Relaxed structures from a DFT study of SiH2Cl adsorbed on Ni/Si-terminated NiSi(111) precovered with 1.9 Me-amd per nm²

They can include metastable forms and reference structures, such as a clean host or a free molecule. Learned potentials proposed many of the starting structures, and made any amorphous part.

A slab (C12ClH29N6Ni56Si65), relaxed in rev-vdW-DF2 with the first 68 atoms held:
169
Lattice="12.7812 0 0 -2.3901 12.0786 0 0 0 25" pbc="T T F"
Si 12.391 1.375 6
Si 5.402 4.395 6
Si 11.195 7.415 6
Si 4.207 10.434 6
Ni 7.761 0.351 6.214
Ni 0.773 3.371 6.214
Ni 6.566 6.391 6.214
Ni -0.422 9.41 6.214
Si 2.795 2.331 6.349
Si 8.588 5.351 6.349
Si 1.6 8.37 6.349
Si 7.393 11.39 6.349
Si 8.068 2.721 6.425
Si 1.08 5.741 6.425
Si 6.873 8.76 6.425
Si -0.115 11.78 6.425
Ni 10.09 1.681 6.56
Ni 3.102 4.701 6.56
Ni 8.895 7.721 6.56
Ni 1.907 10.74 6.56
Si 5.46 0.657 6.774
Si 11.253 3.677 6.774
Si 4.265 6.697 6.774
Si 10.058 9.716 6.774
Ni 4.741 2.824 7.511
Ni 10.534 5.844 7.511
Ni 3.546 8.863 7.511
Ni 9.339 11.883 7.511
Ni 1.213 1.257 7.78
Ni 7.007 4.277 7.78
Ni 0.018 7.296 7.78
Ni 5.811 10.316 7.78
Si 7.483 0.404 8.517
Si 0.494 3.424 8.517
Si 6.288 6.443 8.517
Si -0.701 9.463 8.517
Ni 8.646 2.4 8.731
Ni 1.658 5.42 8.731
Ni 7.451 8.439 8.731
Ni 0.463 11.459 8.731
Si 10.668 1.36 8.866
Si 3.16 1.75 8.942
Si 3.68 4.379 8.866
Si 8.953 4.77 8.942
Si 9.473 7.399 8.866
Si 1.965 7.789 8.942
Si 2.485 10.419 8.866
Si 7.758 10.809 8.942
Ni 5.182 0.71 9.077
Ni 10.975 3.73 9.077
Ni 3.987 6.749 9.077
Ni 9.78 9.769 9.077
Si 6.345 2.706 9.291
Si -0.643 5.725 9.291
Si 5.15 8.745 9.291
Si -1.838 11.765 9.291
Ni -0.167 1.853 10.028
Ni 5.627 4.873 10.028
Ni -1.362 7.892 10.028
Ni 4.432 10.912 10.028
Ni 9.087 0.286 10.296
Ni 2.099 3.305 10.296
Ni 7.892 6.325 10.296
Ni 0.903 9.345 10.296
Si 8.368 2.453 11.033
Si 1.38 5.472 11.033
Si 7.173 8.492 11.033
Si 0.185 11.512 11.033
Ni 9.539 4.468 11.247
Ni 3.725 1.436 11.294
Ni 2.555 7.487 11.252
Ni 8.302 10.512 11.291
Si 5.745 0.356 11.426
Si 11.014 0.811 11.43
Si 11.565 3.413 11.401
Si 4.054 3.783 11.435
Si 4.541 6.407 11.402
Si 10.315 9.428 11.405
Si 9.817 6.841 11.491
Si 2.872 9.821 11.478
Ni -2.169 11.788 11.499
Ni 6.076 2.715 11.557
Ni -0.931 5.775 11.611
Ni 4.885 8.762 11.601
Si 7.263 4.723 11.707
Si 0.289 7.727 11.711
Si 6.006 10.808 11.766
Si 1.42 1.709 11.857
Ni 0.723 3.881 12.593
Ni 6.436 6.918 12.584
Ni -0.542 9.917 12.593
Ni 7.64 0.94 12.673
Ni 9.931 2.359 12.82
Ni 2.985 5.332 12.833
Ni 1.717 11.303 12.831
Ni 8.784 8.436 12.917
Ni 11.478 0.419 13.634
Si 9.18 4.41 13.649
Si 3.442 1.318 13.654
Ni 4.6 3.357 13.664
Ni 10.259 6.483 13.738
Si 2.207 7.345 13.663
Ni 3.346 9.399 13.732
Si 7.929 10.444 13.684
Si -1.65 11.553 13.717
Ni 6.867 4.57 13.836
Ni -0.129 7.485 13.84
Si 11.859 2.815 13.935
Ni 5.618 10.77 13.944
Si -0.625 5.29 14.003
Si 4.904 5.675 14.018
Si 5.565 8.537 14.031
Si 3.616 11.799 13.956
Si 10.807 8.772 14.089
Si 9.273 0.64 14.234
Ni 1.079 1.669 14.186
Si 6.604 2.332 14.152
Si 2.413 3.66 14.217
Si 8.025 6.647 14.207
Si 1.025 9.491 14.202
N 4.944 6.446 15.612
C 5.935 7.557 15.73
N 7.312 7.029 15.771
H 0.986 1.443 15.856
N -1.814 9.385 15.859
N 0.5 9.945 15.916
N 9.095 1.099 16.012
N 6.953 2.097 16.01
H 11.135 0.666 16.131
H 9.032 8.606 16.087
Si 1.708 2.816 16.242
H 5.153 3.148 16.162
H 2.546 10.212 16.242
H 3.308 5.396 16.379
H 3.091 7.157 16.424
C 3.84 6.345 16.549
C -0.74 9.921 16.462
C 8.008 1.583 16.648
C 9.718 9.274 16.625
H 9.217 10.253 16.718
C 1.599 10.477 16.736
C 10.292 0.817 16.822
C 5.842 2.608 16.828
H 8.655 5.8 16.814
H 4.669 8.928 16.848
H 1.559 11.578 16.805
C 5.672 8.48 16.917
H 6.405 9.301 16.886
C 7.689 6.302 16.978
H 2.756 2.297 17.181
H 6.937 5.53 17.235
H 5.277 1.788 17.301
H 7.786 11.977 17.424
H 10.542 1.665 17.477
Cl 0.295 3.763 17.491
H 6.194 3.308 17.601
H 4.191 6.352 17.594
H 9.895 8.851 17.625
H 1.602 10.041 17.746
H 7.804 6.976 17.846
C -0.917 10.56 17.817
H 5.759 7.967 17.889
H -0.285 11.452 17.906
H -1.953 10.87 17.977
C 7.98 1.535 18.156
H 6.973 1.294 18.516
H 8.67 0.786 18.551
H 8.257 2.512 18.585
H -0.639 9.869 18.63

A slab (C12ClH29N6Ni56Si65), relaxed in rev-vdW-DF2 with the first 68 atoms held:
169
Lattice="12.7812 0 0 -2.3901 12.0786 0 0 0 25" pbc="T T F"
Si 12.391 1.375 6
Si 5.402 4.395 6
Si 11.195 7.415 6
Si 4.207 10.434 6
Ni 7.761 0.351 6.214
Ni 0.773 3.371 6.214
Ni 6.566 6.391 6.214
Ni -0.422 9.41 6.214
Si 2.795 2.331 6.349
Si 8.588 5.351 6.349
Si 1.6 8.37 6.349
Si 7.393 11.39 6.349
Si 8.068 2.721 6.425
Si 1.08 5.741 6.425
Si 6.873 8.76 6.425
Si -0.115 11.78 6.425
Ni 10.09 1.681 6.56
Ni 3.102 4.701 6.56
Ni 8.895 7.721 6.56
Ni 1.907 10.74 6.56
Si 5.46 0.657 6.774
Si 11.253 3.677 6.774
Si 4.265 6.697 6.774
Si 10.058 9.716 6.774
Ni 4.741 2.824 7.511
Ni 10.534 5.844 7.511
Ni 3.546 8.863 7.511
Ni 9.339 11.883 7.511
Ni 1.213 1.257 7.78
Ni 7.007 4.277 7.78
Ni 0.018 7.296 7.78
Ni 5.811 10.316 7.78
Si 7.483 0.404 8.517
Si 0.494 3.424 8.517
Si 6.288 6.443 8.517
Si -0.701 9.463 8.517
Ni 8.646 2.4 8.731
Ni 1.658 5.42 8.731
Ni 7.451 8.439 8.731
Ni 0.463 11.459 8.731
Si 10.668 1.36 8.866
Si 3.16 1.75 8.942
Si 3.68 4.379 8.866
Si 8.953 4.77 8.942
Si 9.473 7.399 8.866
Si 1.965 7.789 8.942
Si 2.485 10.419 8.866
Si 7.758 10.809 8.942
Ni 5.182 0.71 9.077
Ni 10.975 3.73 9.077
Ni 3.987 6.749 9.077
Ni 9.78 9.769 9.077
Si 6.345 2.706 9.291
Si -0.643 5.725 9.291
Si 5.15 8.745 9.291
Si -1.838 11.765 9.291
Ni -0.167 1.853 10.028
Ni 5.627 4.873 10.028
Ni -1.362 7.892 10.028
Ni 4.432 10.912 10.028
Ni 9.087 0.286 10.296
Ni 2.099 3.305 10.296
Ni 7.892 6.325 10.296
Ni 0.903 9.345 10.296
Si 8.368 2.453 11.033
Si 1.38 5.472 11.033
Si 7.173 8.492 11.033
Si 0.185 11.512 11.033
Ni 3.715 1.443 11.264
Ni 9.507 4.466 11.257
Ni 2.534 7.484 11.252
Ni 8.307 10.503 11.261
Si 5.757 0.377 11.399
Si 11.022 0.802 11.428
Si 11.558 3.423 11.387
Si 4.035 3.814 11.429
Si 4.569 6.419 11.392
Si 10.345 9.431 11.415
Si 2.841 9.854 11.438
Ni 6.044 2.725 11.549
Si 9.827 6.834 11.462
Ni -2.145 11.789 11.546
Ni -0.927 5.778 11.598
Ni 4.846 8.769 11.551
Si 0.247 7.763 11.769
Si 1.42 1.715 11.869
Si 7.21 4.74 11.87
Si 6.011 10.78 11.876
Ni -0.484 9.952 12.545
Ni 7.693 0.909 12.605
Ni 0.716 3.927 12.595
Ni 6.504 6.957 12.596
Ni 9.94 2.372 12.813
Ni 2.949 5.384 12.818
Ni 8.753 8.417 12.842
Ni 1.748 11.41 12.814
Ni 11.537 0.477 13.632
Ni 4.54 3.494 13.633
Si 9.222 4.44 13.629
Si 2.191 7.446 13.63
Ni 3.32 9.527 13.648
Si 8.039 10.485 13.631
Si 3.454 1.405 13.651
Ni 10.327 6.519 13.686
Si 6.5 2.427 13.884
Si 11.898 2.846 13.904
Si 4.891 5.875 13.907
Si 5.292 8.477 13.875
Si -1.665 11.459 13.87
Si 3.672 11.897 13.935
Si -0.532 5.383 13.983
Ni -0.143 7.654 13.959
Si 10.723 8.892 13.996
Si 9.35 0.675 14.243
Ni 1.128 1.715 14.166
Si 2.355 3.676 14.244
Ni 6.902 4.751 14.171
Si 1.098 9.649 14.236
Ni 5.719 10.799 14.181
Si 8.137 6.709 14.251
H 2.883 5.918 15.861
H 8.651 8.939 15.903
N 9.077 1.021 16.005
H 10.358 2.673 15.974
N 2.106 3.986 16.014
N 7.888 6.999 16.026
N 0.982 1.974 16.145
N 6.757 4.993 16.159
N 5.632 11.054 16.169
H 12.433 0.37 16.291
H 5.228 3.576 16.268
H 4.966 9.092 16.454
Si 0.743 10.012 16.516
C 9.599 2.231 16.635
C 2.504 5.245 16.641
C 8.395 0.098 16.741
C 8.418 8.197 16.678
C 1.491 3.019 16.754
H 8.815 2.994 16.782
C 7.279 6.034 16.769
C 0.305 0.961 16.947
C 6.011 3.997 16.917
H -0.684 10.028 16.969
C 4.962 10.05 16.991
H 1.646 5.745 17.119
H 6.655 3.152 17.223
H 9.348 7.992 17.237
H 3.909 10.317 17.184
Cl 1.528 11.878 17.198
H 1.468 8.996 17.35
H 1.031 0.273 17.415
H 3.309 5.108 17.383
H 7.674 8.648 17.352
H 10.086 2.01 17.598
H 12.461 1.406 17.739
H 5.524 4.412 17.813
H 5.472 9.905 17.959
C 8.076 0.391 18.185
C 1.421 3.167 18.252
C 7.243 6.208 18.267
H 7.081 0.002 18.437
H 8.086 1.466 18.391
H 0.415 3.493 18.564
H 2.141 3.9 18.627
H 8.164 6.684 18.624
H 6.4 6.854 18.567
H 1.624 2.203 18.736
H 7.134 5.247 18.779
H 6.416 11.99 18.858

A slab (C12ClH29N6Ni56Si65), relaxed in rev-vdW-DF2 with the first 68 atoms held:
169
Lattice="12.7812 0 0 -2.3901 12.0786 0 0 0 25" pbc="T T F"
Si 12.391 1.375 6
Si 5.402 4.395 6
Si 11.195 7.415 6
Si 4.207 10.434 6
Ni 7.761 0.351 6.214
Ni 0.773 3.371 6.214
Ni 6.566 6.391 6.214
Ni -0.422 9.41 6.214
Si 2.795 2.331 6.349
Si 8.588 5.351 6.349
Si 1.6 8.37 6.349
Si 7.393 11.39 6.349
Si 8.068 2.721 6.425
Si 1.08 5.741 6.425
Si 6.873 8.76 6.425
Si -0.115 11.78 6.425
Ni 10.09 1.681 6.56
Ni 3.102 4.701 6.56
Ni 8.895 7.721 6.56
Ni 1.907 10.74 6.56
Si 5.46 0.657 6.774
Si 11.253 3.677 6.774
Si 4.265 6.697 6.774
Si 10.058 9.716 6.774
Ni 4.741 2.824 7.511
Ni 10.534 5.844 7.511
Ni 3.546 8.863 7.511
Ni 9.339 11.883 7.511
Ni 1.213 1.257 7.78
Ni 7.007 4.277 7.78
Ni 0.018 7.296 7.78
Ni 5.811 10.316 7.78
Si 7.483 0.404 8.517
Si 0.494 3.424 8.517
Si 6.288 6.443 8.517
Si -0.701 9.463 8.517
Ni 8.646 2.4 8.731
Ni 1.658 5.42 8.731
Ni 7.451 8.439 8.731
Ni 0.463 11.459 8.731
Si 10.668 1.36 8.866
Si 3.16 1.75 8.942
Si 3.68 4.379 8.866
Si 8.953 4.77 8.942
Si 9.473 7.399 8.866
Si 1.965 7.789 8.942
Si 2.485 10.419 8.866
Si 7.758 10.809 8.942
Ni 5.182 0.71 9.077
Ni 10.975 3.73 9.077
Ni 3.987 6.749 9.077
Ni 9.78 9.769 9.077
Si 6.345 2.706 9.291
Si -0.643 5.725 9.291
Si 5.15 8.745 9.291
Si -1.838 11.765 9.291
Ni -0.167 1.853 10.028
Ni 5.627 4.873 10.028
Ni -1.362 7.892 10.028
Ni 4.432 10.912 10.028
Ni 9.087 0.286 10.296
Ni 2.099 3.305 10.296
Ni 7.892 6.325 10.296
Ni 0.903 9.345 10.296
Si 8.368 2.453 11.033
Si 1.38 5.472 11.033
Si 7.173 8.492 11.033
Si 0.185 11.512 11.033
Ni 3.715 1.443 11.264
Ni 9.507 4.466 11.257
Ni 2.534 7.483 11.252
Ni 8.307 10.503 11.261
Si 5.757 0.377 11.399
Si 11.022 0.802 11.428
Si 11.558 3.423 11.387
Si 4.035 3.814 11.429
Si 4.569 6.419 11.392
Si 10.345 9.431 11.415
Si 2.841 9.854 11.438
Ni 6.044 2.725 11.548
Si 9.827 6.834 11.462
Ni -2.145 11.789 11.546
Ni -0.927 5.778 11.598
Ni 4.846 8.769 11.551
Si 0.247 7.763 11.769
Si 1.42 1.715 11.868
Si 7.21 4.74 11.87
Si 6.011 10.78 11.876
Ni -0.484 9.952 12.545
Ni 7.693 0.909 12.605
Ni 0.716 3.927 12.595
Ni 6.504 6.957 12.596
Ni 9.94 2.372 12.813
Ni 2.949 5.384 12.818
Ni 8.753 8.417 12.843
Ni 1.748 11.41 12.814
Ni 11.537 0.478 13.633
Ni 4.54 3.494 13.632
Si 9.222 4.44 13.629
Si 2.191 7.445 13.63
Ni 3.32 9.527 13.648
Si 8.039 10.486 13.631
Si 3.454 1.404 13.651
Ni 10.327 6.519 13.687
Si 6.499 2.426 13.884
Si 11.898 2.846 13.904
Si 4.891 5.875 13.907
Si 5.292 8.477 13.875
Si -1.665 11.459 13.87
Si 3.672 11.897 13.935
Si -0.533 5.383 13.983
Ni -0.144 7.653 13.958
Si 10.723 8.892 13.997
Si 9.35 0.676 14.244
Ni 1.128 1.715 14.166
Si 2.355 3.675 14.244
Ni 6.902 4.751 14.17
Si 1.098 9.648 14.235
Ni 5.72 10.799 14.181
Si 8.136 6.708 14.251
H 2.873 5.92 15.863
H 8.639 8.942 15.901
N 9.074 1.023 16.005
H 10.354 2.676 15.974
N 2.111 3.982 16.015
N 7.887 6.999 16.026
N 0.986 1.97 16.145
N 6.76 4.991 16.158
N 5.634 11.052 16.169
H 12.428 0.373 16.291
H 5.198 3.612 16.276
H 4.995 9.083 16.46
Si 0.742 10.008 16.516
C 9.598 2.231 16.637
C 2.509 5.24 16.644
C 8.394 0.098 16.741
C 8.416 8.198 16.677
C 1.501 3.012 16.755
H 8.814 2.994 16.788
C 7.282 6.031 16.77
C 0.308 0.957 16.947
C 6.015 3.99 16.91
H -0.686 10.026 16.968
C 4.968 10.045 16.989
H 1.653 5.73 17.137
H 6.646 3.117 17.157
H 9.351 7.997 17.228
H 3.907 10.297 17.161
Cl 1.528 11.872 17.2
H 1.464 8.99 17.349
H 1.031 0.263 17.408
H 3.324 5.103 17.375
H 7.674 8.644 17.357
H 10.087 2.008 17.597
H 12.47 1.403 17.743
H 5.574 4.383 17.839
H 5.463 9.917 17.966
C 8.07 0.392 18.184
C 1.445 3.154 18.255
C 7.251 6.203 18.268
H 7.077 0 18.435
H 8.076 1.468 18.387
H 0.453 3.511 18.576
H 2.191 3.863 18.625
H 8.166 6.693 18.62
H 6.4 6.834 18.575
H 1.624 2.183 18.733
H 7.162 5.24 18.779
H 6.411 11.996 18.86

A slab (C12ClH29N6Ni56Si65), relaxed in rev-vdW-DF2 with the first 68 atoms held:
169
Lattice="12.7812 0 0 -2.3901 12.0786 0 0 0 25" pbc="T T F"
Si 12.391 1.375 6
Si 5.402 4.395 6
Si 11.195 7.415 6
Si 4.207 10.434 6
Ni 7.761 0.351 6.214
Ni 0.773 3.371 6.214
Ni 6.566 6.391 6.214
Ni -0.422 9.41 6.214
Si 2.795 2.331 6.349
Si 8.588 5.351 6.349
Si 1.6 8.37 6.349
Si 7.393 11.39 6.349
Si 8.068 2.721 6.425
Si 1.08 5.741 6.425
Si 6.873 8.76 6.425
Si -0.115 11.78 6.425
Ni 10.09 1.681 6.56
Ni 3.102 4.701 6.56
Ni 8.895 7.721 6.56
Ni 1.907 10.74 6.56
Si 5.46 0.657 6.774
Si 11.253 3.677 6.774
Si 4.265 6.697 6.774
Si 10.058 9.716 6.774
Ni 4.741 2.824 7.511
Ni 10.534 5.844 7.511
Ni 3.546 8.863 7.511
Ni 9.339 11.883 7.511
Ni 1.213 1.257 7.78
Ni 7.007 4.277 7.78
Ni 0.018 7.296 7.78
Ni 5.811 10.316 7.78
Si 7.483 0.404 8.517
Si 0.494 3.424 8.517
Si 6.288 6.443 8.517
Si -0.701 9.463 8.517
Ni 8.646 2.4 8.731
Ni 1.658 5.42 8.731
Ni 7.451 8.439 8.731
Ni 0.463 11.459 8.731
Si 10.668 1.36 8.866
Si 3.16 1.75 8.942
Si 3.68 4.379 8.866
Si 8.953 4.77 8.942
Si 9.473 7.399 8.866
Si 1.965 7.789 8.942
Si 2.485 10.419 8.866
Si 7.758 10.809 8.942
Ni 5.182 0.71 9.077
Ni 10.975 3.73 9.077
Ni 3.987 6.749 9.077
Ni 9.78 9.769 9.077
Si 6.345 2.706 9.291
Si -0.643 5.725 9.291
Si 5.15 8.745 9.291
Si -1.838 11.765 9.291
Ni -0.167 1.853 10.028
Ni 5.627 4.873 10.028
Ni -1.362 7.892 10.028
Ni 4.432 10.912 10.028
Ni 9.087 0.286 10.296
Ni 2.099 3.305 10.296
Ni 7.892 6.325 10.296
Ni 0.903 9.345 10.296
Si 8.368 2.453 11.033
Si 1.38 5.472 11.033
Si 7.173 8.492 11.033
Si 0.185 11.512 11.033
Ni 9.544 4.463 11.231
Ni 3.731 1.442 11.257
Ni 2.535 7.481 11.258
Ni 8.304 10.497 11.252
Si 5.759 0.382 11.405
Si 11.559 3.388 11.404
Si 4.54 6.404 11.414
Si 10.294 9.417 11.422
Si 11.052 0.753 11.462
Si 4.028 3.817 11.486
Si 9.829 6.828 11.464
Ni 4.82 8.762 11.508
Si 2.835 9.855 11.451
Ni 6.062 2.742 11.614
Ni -0.935 5.752 11.592
Ni -2.098 11.774 11.592
Si 1.442 1.729 11.735
Si 7.264 4.714 11.697
Si 0.264 7.738 11.737
Si 6.016 10.776 11.874
Ni 7.694 0.884 12.611
Ni 0.702 3.926 12.563
Ni 6.437 6.932 12.632
Ni -0.56 9.903 12.576
Ni 9.967 2.321 12.796
Ni 1.71 11.39 12.825
Ni 3.018 5.402 12.93
Ni 8.715 8.333 12.889
Si 3.357 1.381 13.642
Si 9.164 4.321 13.604
Si 2.168 7.411 13.649
Si 8.052 10.45 13.625
Ni 11.644 0.399 13.692
Ni 4.481 3.445 13.717
Ni 10.222 6.413 13.709
Si 5.422 8.654 13.72
Ni 3.285 9.48 13.68
Ni 6.842 4.417 13.816
Ni 1.058 1.693 13.894
Ni -0.17 7.534 13.872
Si 3.663 11.846 13.926
Si 6.32 2.226 14.029
Si 11.89 2.799 13.973
Si -0.608 5.304 13.995
Si 10.656 8.711 14.046
Si -1.335 11.555 14.003
Si 5.014 5.74 14.072
Si 9.429 0.666 14.24
Si 7.976 6.453 14.209
Si 1.038 9.619 14.206
Ni 5.733 10.858 14.18
Si 2.269 3.644 14.271
N 10.698 9.557 15.61
C -1.018 10.607 15.719
N 0.322 10.009 15.752
H 9.981 2.93 15.882
H 3.073 6.17 15.892
N 5.153 6.336 15.861
N 9.197 0.999 16.013
N 7.523 6.496 16.003
H 8.788 8.903 16.15
N 5.655 11.088 16.157
H 9.576 6.177 16.275
H 4.374 9.453 16.261
H 9.018 10.641 16.372
C 9.525 9.658 16.461
Si 1.629 3.696 16.553
C 3.882 6.399 16.596
C 6.286 6.493 16.561
C 9.705 2.206 16.659
C 8.572 0.05 16.762
H 0.24 0.054 16.788
H 1.672 8.825 16.826
H 2.004 0.198 16.908
H 0.477 2.82 16.927
C 8.678 6.288 16.9
C 4.937 10.097 16.949
C -1.218 11.558 16.895
H 3.695 7.41 16.992
C 0.74 9.384 17
H 1.35 5.042 17.157
H 10.605 2.01 17.268
H 8.932 2.674 17.288
H 3.849 5.665 17.413
H -0.02 8.668 17.367
H 8.555 5.369 17.495
H 5.632 9.461 17.528
H 9.777 9.491 17.524
H 8.847 7.14 17.573
H 4.214 10.558 17.644
Cl 3.242 2.925 17.699
H 0.935 10.131 17.789
H -1.238 11.034 17.866
C 6.191 6.614 18.06
C 8.505 0.236 18.255
H 5.288 7.153 18.362
H 7.65 0.879 18.525
H 6.135 5.609 18.515
H 7.056 7.13 18.485
H 9.414 0.717 18.635
H 5.99 11.357 18.771

A slab (C12H27N6Ni56Si64), relaxed in rev-vdW-DF2 with the first 68 atoms held:
165
Lattice="12.7812 0 0 -2.3901 12.0786 0 0 0 25" pbc="T T F"
Si 12.391 1.375 6
Si 5.402 4.395 6
Si 11.195 7.415 6
Si 4.207 10.434 6
Ni 7.761 0.351 6.214
Ni 0.773 3.371 6.214
Ni 6.566 6.391 6.214
Ni -0.422 9.41 6.214
Si 2.795 2.331 6.349
Si 8.588 5.351 6.349
Si 1.6 8.37 6.349
Si 7.393 11.39 6.349
Si 8.068 2.721 6.425
Si 1.08 5.741 6.425
Si 6.873 8.76 6.425
Si -0.115 11.78 6.425
Ni 10.09 1.681 6.56
Ni 3.102 4.701 6.56
Ni 8.895 7.721 6.56
Ni 1.907 10.74 6.56
Si 5.46 0.657 6.774
Si 11.253 3.677 6.774
Si 4.265 6.697 6.774
Si 10.058 9.716 6.774
Ni 4.741 2.824 7.511
Ni 10.534 5.844 7.511
Ni 3.546 8.863 7.511
Ni 9.339 11.883 7.511
Ni 1.213 1.257 7.78
Ni 7.007 4.277 7.78
Ni 0.018 7.296 7.78
Ni 5.811 10.316 7.78
Si 7.483 0.404 8.517
Si 0.494 3.424 8.517
Si 6.288 6.443 8.517
Si -0.701 9.463 8.517
Ni 8.646 2.4 8.731
Ni 1.658 5.42 8.731
Ni 7.451 8.439 8.731
Ni 0.463 11.459 8.731
Si 10.668 1.36 8.866
Si 3.16 1.75 8.942
Si 3.68 4.379 8.866
Si 8.953 4.77 8.942
Si 9.473 7.399 8.866
Si 1.965 7.789 8.942
Si 2.485 10.419 8.866
Si 7.758 10.809 8.942
Ni 5.182 0.71 9.077
Ni 10.975 3.73 9.077
Ni 3.987 6.749 9.077
Ni 9.78 9.769 9.077
Si 6.345 2.706 9.291
Si -0.643 5.725 9.291
Si 5.15 8.745 9.291
Si -1.838 11.765 9.291
Ni -0.167 1.853 10.028
Ni 5.627 4.873 10.028
Ni -1.362 7.892 10.028
Ni 4.432 10.912 10.028
Ni 9.087 0.286 10.296
Ni 2.099 3.305 10.296
Ni 7.892 6.325 10.296
Ni 0.903 9.345 10.296
Si 8.368 2.453 11.033
Si 1.38 5.472 11.033
Si 7.173 8.492 11.033
Si 0.185 11.512 11.033
Ni 2.538 7.458 11.209
Ni 3.716 1.442 11.261
Ni 9.506 4.466 11.256
Ni 8.306 10.502 11.258
Si 5.748 0.366 11.402
Si 11.018 0.805 11.427
Si 11.558 3.423 11.389
Si 4.04 3.812 11.424
Si 4.577 6.419 11.388
Si 10.344 9.433 11.404
Si 9.828 6.832 11.466
Ni 4.847 8.769 11.547
Si 2.83 9.834 11.473
Ni -2.152 11.79 11.539
Ni 6.045 2.721 11.55
Ni -0.927 5.776 11.592
Si 0.253 7.77 11.794
Si 1.421 1.715 11.863
Si 7.209 4.741 11.873
Si 6.008 10.78 11.877
Ni -0.475 9.947 12.52
Ni 7.687 0.912 12.607
Ni 0.715 3.932 12.595
Ni 6.503 6.963 12.602
Ni 9.942 2.377 12.813
Ni 2.954 5.381 12.805
Ni 8.759 8.425 12.841
Ni 1.733 11.395 12.842
Ni 11.539 0.483 13.632
Si 3.461 1.415 13.642
Ni 4.545 3.504 13.634
Si 9.234 4.452 13.629
Si 2.231 7.449 13.583
Si 8.035 10.491 13.628
Ni 10.335 6.538 13.694
Ni 3.321 9.547 13.69
Si 6.508 2.443 13.884
Si 11.902 2.852 13.911
Si 4.886 5.884 13.909
Si 5.291 8.485 13.88
Si -1.677 11.444 13.852
Si 3.668 11.919 13.942
Si -0.524 5.399 13.979
Ni -0.119 7.671 13.994
Si 10.738 8.909 13.997
Si 9.354 0.677 14.24
Ni 1.136 1.707 14.156
Si 2.355 3.676 14.233
Ni 6.908 4.764 14.174
Si 8.142 6.721 14.249
Ni 5.714 10.81 14.182
Si 1.097 9.602 14.3
H 2.808 5.938 15.832
H 8.645 8.963 15.886
N 9.097 1.02 16.008
H 10.39 2.662 15.964
N 2.093 3.985 16.006
N 7.887 7.024 16.023
N 1.038 1.939 16.143
N 6.764 5.014 16.163
N 5.608 11.076 16.169
H 12.419 0.402 16.314
H 5.294 3.538 16.273
H 4.934 9.122 16.473
C 9.654 2.211 16.644
C 2.46 5.259 16.622
C 8.395 0.112 16.742
C 8.393 8.235 16.667
C 1.516 3.001 16.751
H 8.883 2.978 16.837
C 7.277 6.062 16.768
C 0.423 0.875 16.924
C 6.026 4.023 16.936
C 4.876 10.101 16.968
H 3.802 10.357 17.04
H 1.593 5.735 17.107
H 1.16 0.089 17.171
H 6.691 3.227 17.32
H 9.307 8.045 17.256
H 7.627 8.695 17.312
H 3.279 5.151 17.353
H 10.176 1.965 17.583
H 5.478 4.463 17.784
H -0.039 1.236 17.856
H 5.289 9.999 17.986
C 8.082 0.418 18.186
C 1.454 3.157 18.251
C 7.225 6.247 18.265
H 7.076 0.063 18.441
H 8.128 1.492 18.39
H 0.437 3.437 18.571
H 2.14 3.929 18.61
H 8.133 6.743 18.628
H 6.367 6.879 18.552
H 1.71 2.212 18.747
H 7.128 5.288 18.782
H 6.405 11.995 18.862
